formula	case	method	remark	result
hydroxylated bixbyite In2O3(111), with 3.4 bridging OH per nm²	C atom (in C2H3O2; bonded to 3 H and C) of reacted acetic acid (split into C2H3O2 (on In) and H (on O)), coverage 0.56 per nm²	PBEsol ΔSCF on r2SCAN+rVV10 geometries	other products may be lower	binding energy E_b of the carbon 1s level with respect to the vacuum level of the surface without adsorbates (calibrated to one measured line) 289.96 eV
aminated (001) surface of monoclinic HfO2 with 3.8 bridging NH2 and 3.8 bridging OH groups per nm²	C atom (in CHO2; bonded to H and 2 O) of reacted HCOOH (split into CHO2 (on Hf) and H (on N)), coverage 0.95 × 10¹⁴ cm⁻²	r2SCAN ΔSCF on r2SCAN+rVV10 geometries	its lab check passed, but had no case like this; the surface is metastable, as it has a lower form; other products may be lower; less sure, as electrons probably drifted into a level that the hole pulls down	binding energy E_b of the carbon 1s level with respect to the vacuum level of the surface without adsorbates (calibrated to one measured line) 293.55 eV
clean (010) face of orthorhombic NiSi (Pnma, shortest axis b)	C atom (bonded to H and 2 C) of intact adsorbed Ru(EtCp)2, coverage 0.44 × 10¹⁴ cm⁻²	r2SCAN ΔSCF on r2SCAN+rVV10 geometries	its lab check passed, but had no case like this; the thin slab distorts; the surface is metastable, as it has a lower form; partly dissociated, with a bond stretched by over 18%	BE(C 1s) relative to the Fermi edge with single-line experimental calibration 283.99 eV
bare (111)-oriented rhodium surface	C atom (in a molecule with no bond to the surface; bonded to 3 H and C; one of 3 alike) of intact adsorbed GaEt3, coverage 1.01 × 10¹⁴ cm⁻²	PBEsol ΔSCF on r2SCAN+rVV10 geometries	its lab check passed, but had no case like this; at best metastable, as a reacted form is lower; a charge-transfer final state, so the main line may lie higher	BE(C 1s) relative to the Fermi edge with single-line experimental calibration 284.29 eV
bare (111)-oriented iridium surface	C atom (in C4H12N2Ti; bonded to 3 H and N; one of 4 alike) of the adsorbed product of the step Ti(NMe2)3* → Ti(NMe2)2* + NMe2* (earlier: Ti(NMe2)4 dissociates at its bond to NMe2), coverage 0.98 × 10¹⁴ cm⁻²	r2SCAN ΔSCF on r2SCAN+rVV10 geometries	its lab check passed, but had no case like this; the product may have lower forms	BE(C 1s) relative to the Fermi edge with single-line experimental calibration 285.30 eV
bare Ge(100) slab with p(2×2) dimer buckling	C atom (bonded to H, 2 C and Ru; C-C 1.42 to 1.44 Å, C-Ru 2.20 Å; one of 4 alike) of intact adsorbed Ru(EtCp)2, coverage 0.78 × 10¹⁴ cm⁻²	HSE06 ΔSCF on r2SCAN+rVV10 geometries	its lab check passed, but had no case like this; partly dissociated, with a bond stretched by over 18%	binding energy E_b of the carbon 1s level with respect to the vacuum level of the surface without adsorbates (calibrated to one measured line) 289.98 eV
clean AlN(10-10)	C atom (in C4H10AlO; bonded to 3 H and C; one of 2 alike) of reacted AlMe2(OiPr) (split into C4H10AlO (on Al and N) and CH3 (on Al)), coverage 0.59 × 10¹⁴ cm⁻²	r2SCAN ΔSCF on r2SCAN+rVV10 geometries	its lab check passed, but had no case like this; other products may be lower	binding energy E_b of the carbon 1s level with respect to the vacuum level of the surface without adsorbates (calibrated to one measured line) 289.77 eV
hydroxylated anatase TiO2(001) surface (4.7 terminal OH/nm²)	C atom (in C11H18OTi; bonded to 3 C and Ti; one of 5 alike) of the adsorbed product of the step O-H* + O-Ti(C5Me5)(OMe)2* → (O)2Ti(C5Me5)(OMe)* + MeOH (earlier: Ti(C5Me5)(OMe)3 binds at O-H and loses OMe as MeOH), coverage 0.78 × 10¹⁴ cm⁻²	r2SCAN ΔSCF on r2SCAN+rVV10 geometries	its lab check passed, but had no case like this; the real surface's full reconstruction is left out; the product may have lower forms	binding energy E_b of the carbon 1s level with respect to the vacuum level of the surface without adsorbates (calibrated to one measured line) 289.86 eV
bare Cu(111)	C atom (in C5H4; bonded to H and 2 C, and to Cu of the surface; one of 4 alike) of the adsorbed product of the step C5H5* → C5H4* + H* (earlier: Cp is adsorbed alone), coverage 1.14 per nm²	r2SCAN ΔSCF on r2SCAN+rVV10 geometries	its lab check passed, but had no case like this; the product may have lower forms	BE(C 1s) relative to the Fermi edge with single-line experimental calibration 283.58 eV
SnO2(110) (rutile, clean surface)	C atom (in C2H6N; bonded to 3 H and N; one of 2 alike) of reacted HfCp(NMe2)3 (split into C9H17HfN2 (on O) and C2H6N (on Sn)), coverage 0.78 × 10¹⁴ cm⁻²	r2SCAN ΔSCF on r2SCAN+rVV10 geometries	its lab check passed, but had no case like this; other products may be lower	binding energy E_b of the carbon 1s level with respect to the vacuum level of the surface without adsorbates (calibrated to one measured line) 290.98 eV
bare Mo(110)	C atom (in CH3Zn; bonded to 3 H and Zn) of reacted ZnMe2 (split into CH3Zn (on Mo) and CH3 (on Mo)), coverage 0.89 per nm²	PBEsol ΔSCF on r2SCAN+rVV10 geometries	its lab check passed, but had no case like this; other products may be lower; a charge-transfer final state, so the main line may lie higher	BE(C 1s) relative to the Fermi edge with single-line experimental calibration 283.02 eV
hydroxylated α-Al2O3(0001), with 15.3 bridging OH per nm²	C atom (bonded to 2 H, N and C) of intact adsorbed AlH3(NEtMe2), coverage 0.73 per nm²	HSE06 ΔSCF on r2SCAN+rVV10 geometries	its lab check passed, but had no case like this	binding energy E_b of the carbon 1s level with respect to the vacuum level of the surface without adsorbates (calibrated to one measured line) 290.92 eV
bare Si0.5Ge0.5(100), with buckled dimers (p(2×2))	C atom (in C8H13Pt; bonded to 3 H and C) of reacted Pt(MeCp)Me3 (split into C8H13Pt (on Ge and Si) and CH3 (on Si)), coverage 0.82 per nm²	HSE06 ΔSCF on r2SCAN+rVV10 geometries	its lab check passed, but had no case like this; one random arrangement of the alloy; other products may be lower	binding energy E_b of the carbon 1s level with respect to the vacuum level of the surface without adsorbates (calibrated to one measured line) 290.32 eV
hydroxylated wurtzite ZnO(10-10) with 3.0 terminal OH, 3.0 bridging OH and 3.0 H2O per nm²	C atom (in C5H7O2; bonded to H and 2 C) of reacted acetylacetone (enol) (split into C5H7O2 (on Zn) and H (on O)), coverage 0.75 × 10¹⁴ cm⁻²	HSE06 ΔSCF on r2SCAN+rVV10 geometries	other products may be lower	binding energy E_b of the carbon 1s level with respect to the vacuum level of the surface without adsorbates (calibrated to one measured line) 288.98 eV
amorphous SiO2 bearing 4.1 fluorine atoms per square nanometer	C atom (bonded to 3 H and C; one of 8 alike) of intact adsorbed Hf(NEt2)4, coverage 0.69 × 10¹⁴ cm⁻²	PBEsol ΔSCF on r2SCAN+rVV10 geometries	its lab check passed, but had no case like this; one small patch, and a learned potential made the glass; the surface is metastable, as it has a lower form	binding energy E_b of the carbon 1s level with respect to the vacuum level of the surface without adsorbates (calibrated to one measured line) 290.38 eV
unterminated 4H-SiC(11-20) surface	surface C atom (bonded to H and 3 Si; level with the adsorbate-free surface's top heavy atom) beside reacted MeOH (split into CH3O (on Si) and H (on C)), coverage 0.93 × 10¹⁴ cm⁻²	HSE06 ΔSCF on r2SCAN+rVV10 geometries	other products may be lower	binding energy E_b of the carbon 1s level with respect to the vacuum level of the surface without adsorbates (calibrated to one measured line) 288.90 eV; C 1s core-level shift with respect to the substrate line 1.01 eV
clean InAs(110)	C atom (in CH3O; bonded to 3 H and O) of the adsorbed product of the step MeOH → OMe* + H* (MeOH dissociates at a bond to H), coverage 0.64 × 10¹⁴ cm⁻²	r2SCAN ΔSCF on r2SCAN+rVV10 geometries	its lab check passed, but had no case like this; the product may have lower forms	binding energy E_b of the carbon 1s level with respect to the vacuum level of the surface without adsorbates (calibrated to one measured line) 290.00 eV
non-crystalline Si3N4 functionalized with NH2 at 4.3 groups/nm² and NH at 4.3 groups/nm²	C atom (in a molecule with no bond to the surface; bonded to 3 H and C; one of 2 alike) of intact adsorbed iPrOH, coverage 0.86 × 10¹⁴ cm⁻²	HSE06 ΔSCF on r2SCAN+rVV10 geometries	its lab check passed, but had no case like this; one small patch, and a learned potential made the glass; the surface is metastable, as it has a lower form	binding energy E_b of the carbon 1s level with respect to the vacuum level of the surface without adsorbates (calibrated to one measured line) 289.20 eV
clean diamond(100) in the symmetric-dimer (2×1) structure	C atom (bonded to 3 H and C) of intact adsorbed acetic acid, coverage 0.99 × 10¹⁴ cm⁻²	PBEsol ΔSCF on r2SCAN+rVV10 geometries	a lower magnetic state wasn't used; at best metastable, as a reacted form is lower	binding energy E_b of the carbon 1s level with respect to the vacuum level of the surface without adsorbates (calibrated to one measured line) 289.75 eV; C 1s core-level shift with respect to the substrate line -1.31 eV
Ru(0001), with a quarter layer of O in hcp hollows (2×2)	C atom (bonded to 3 H and C; 2.8 Å above the adsorbate-free surface's top heavy atom; one of 2 alike) of intact adsorbed Mo(NtBu)2(NMe2)2, coverage 0.57 per nm²	r2SCAN ΔSCF on r2SCAN+rVV10 geometries	its lab check passed, but had no case like this	BE(C 1s) relative to the Fermi edge with single-line experimental calibration 284.47 eV
TiN(111), with a full layer of NH in the places of the next N	C atom (bonded to 2 H, C and Al; one of 3 alike) of intact adsorbed AlEt3, coverage 1.08 per nm²	RPBE ΔSCF on r2SCAN+rVV10 geometries	its lab check passed, but had no case like this; an idealized termination; the hole is probably overscreened in this small cell	BE(C 1s) relative to the Fermi edge with single-line experimental calibration 283.78 eV
a-Ta2O5 functionalized with OH at 4.7 groups/nm²	C atom (in C8H19N2Ta; bonded to 2 H, N and C; C-N 1.46 Å, C-C 1.52 Å) of the adsorbed product of the step O-H* + O-Ta(NtBu)(NEt2)2* → (O)2Ta(NtBu)(NEt2)* + HNEt2 (earlier: Ta(NtBu)(NEt2)3 binds at O-H and loses NEt2 as HNEt2), coverage 0.79 × 10¹⁴ cm⁻²	r2SCAN ΔSCF on r2SCAN+rVV10 geometries	its lab check passed, but had no case like this; one small patch, and a learned potential made the glass; the surface is metastable, as it has a lower form; the product may have lower forms	binding energy E_b of the carbon 1s level with respect to the vacuum level of the surface without adsorbates (calibrated to one measured line) 290.01 eV
hydroxyl-covered monoclinic ZrO2(-111) with a bridging OH density of 4.5 × 10¹⁴ cm⁻²	C atom (in C6H16HfN2; bonded to 2 H, N and C; one of 2 alike) of the adsorbed product of the step O-H* + O-Hf(NEtMe)3* → (O)2Hf(NEtMe)2* + HNEtMe (earlier: Hf(NEtMe)4 binds at O-H and loses NEtMe as HNEtMe), coverage 0.75 × 10¹⁴ cm⁻²	r2SCAN ΔSCF on r2SCAN+rVV10 geometries	its lab check passed, but had no case like this; the product may have lower forms	binding energy E_b of the carbon 1s level with respect to the vacuum level of the surface without adsorbates (calibrated to one measured line) 290.03 eV
Pt(111), with a quarter layer of O in fcc hollows (2×2)	C atom (in C9H9O3Ru; bonded to O and Ru) of the adsorbed product of the step Ru(dmbd)(CO)3 → C9H9O3Ru* + H* (Ru(dmbd)(CO)3 dissociates at a C-H bond of one of the diene's methyls; dmbd = 2,3-dimethylbutadiene), coverage 0.94 per nm²	PBEsol ΔSCF on r2SCAN+rVV10 geometries	its lab check passed, but had no case like this; the program warned about the relaxation's electronic state; the product may have lower forms	BE(C 1s) relative to the Fermi edge with single-line experimental calibration 286.34 eV
bare Pd(111)	C atom (in C5MoO5; bonded to O and Mo) of reacted Mo(CO)6 (split into C5MoO5 (on Pd) and CO (on Pd)), coverage 0.95 per nm²	RPBE ΔSCF on r2SCAN+rVV10 geometries	its lab check passed, but had no case like this; other products may be lower; a charge-transfer final state, so the main line may lie higher	BE(C 1s) relative to the Fermi edge with single-line experimental calibration 285.40 eV
dimerized Si(100) (2×1) fully covered by OH/H pairs, one per dimer, with the OH groups in line along one side of the row	C atom (in a molecule with no bond to the surface; bonded to N and 2 C; C-N 1.36 Å, C-C 1.39 to 1.41 Å) of intact adsorbed benzotriazole, coverage 0.85 × 10¹⁴ cm⁻²	PBEsol ΔSCF on r2SCAN+rVV10 geometries	its lab check passed, but had no case like this; the surface is metastable, as it has a lower form	binding energy E_b of the carbon 1s level with respect to the vacuum level of the surface without adsorbates (calibrated to one measured line) 291.27 eV
bare C54-TiSi2(001)	C atom (in C6MoO5; bonded to O and Mo; C-O 1.15 Å, C-Mo 2.05 Å; one of 4 alike) of reacted Mo(CO)6 (split into C6MoO5 (on Si and Ti) and O (on Si and Ti)), coverage 0.64 per nm²	RPBE ΔSCF on r2SCAN+rVV10 geometries	its lab check passed, but had no case like this; the thin slab distorts; the surface is metastable, as it has a lower form; other products may be lower	BE(C 1s) relative to the Fermi edge with single-line experimental calibration 285.91 eV
bare W(110)	C atom (bonded to H, 2 C and Ru; C-C 1.44 to 1.47 Å, C-Ru 2.24 Å) of intact adsorbed (benzene)(1,3-cyclohexadiene)ruthenium, coverage 0.88 per nm²	PBEsol ΔSCF on r2SCAN+rVV10 geometries	its lab check passed, but had no case like this; partly dissociated, with a bond stretched by over 18%	BE(C 1s) relative to the Fermi edge with single-line experimental calibration 284.47 eV
bare Cu2O(111)	C atom (in C8H21N2Si; bonded to 3 H and C, and to Cu of the surface) of reacted SiH2(NHtBu)2 (split into C8H21N2Si (on Cu and O) and OH (with O from the slab, with no bond to the surface)), coverage 0.81 per nm²	HSE06 ΔSCF on r2SCAN+rVV10 geometries	its lab check passed, but had no case like this; another termination may be more stable; the surface is metastable, as it has a lower form; includes a rearrangement of the slab; other products may be lower	binding energy E_b of the carbon 1s level with respect to the vacuum level of the surface without adsorbates (calibrated to one measured line) 290.24 eV
a-InGaZnO4 functionalized with OH at 6.9 groups/nm²	C atom (in a molecule with no bond to the surface; bonded to H, 2 C and Ru; one of 10 alike) of intact adsorbed RuCp2, coverage 0.86 × 10¹⁴ cm⁻²	HSE06 ΔSCF on r2SCAN+rVV10 geometries	its lab check passed, but had no case like this; one small patch, and a learned potential made the glass; the surface is metastable, as it has a lower form	binding energy E_b of the carbon 1s level with respect to the vacuum level of the surface without adsorbates (calibrated to one measured line) 289.71 eV